Within LAK, MnP-type ZrTe (Pnma) is found to have an electronic density of states near the Fermi level (within about 0.4 eV) of 0.428 states/eV per atom.